Calculated properties

Q: What does B3LYP-D4/C-PCM with no outer waters give for Pb(C2H7NO)(OH)⁺ (aq) (distorted trigonal pyramidal, singlet, ligand bound by 1 alcohol OH and 1 amine N, protonated at coordinated alcohol O; ligand, in any protonation state: ethanolamine)?
A: The Pb–N(amine) bond length is 2.496 Å, the Pb–OH bond length to the ligand's alcohol group is 2.530 Å and the Pb–O(hydroxide) bond distance is 2.216 Å.